First-principles data

| Compound | Space group | System | Functional | Result |
|---|---|---|---|---|
| HgZn₇S₈ | #8 | neutral point defect V_Zn (site 4 of 7), 32-atom cell, chemical potentials of the pure elements | DFT-PBEsol | defect formation energy 4.02 eV |
| CoPS(010) surface | #31 | slab thickness = 17.5 Å | DFT-r2SCAN | surface energy 1.63 J/m2 |